Computed values

hexagonal SiC (space group P6₃mc, No. 186), Ta on Si's site at the C core of the basal 30° Shockley partial, 4H polytype, Burgers vector 1/3⟨1-100⟩, line along ⟨11-20⟩, glide plane (0001), core structure: glide set, with its core atoms paired along the line, one defect per 12.3 Å of line by r²SCAN -> d_min(Ta–X) in bulk, X = any neighboring atom, charge state +1 2.02 Å, Löwdin charge of Ta in the bulk, charge state +1 1.27 e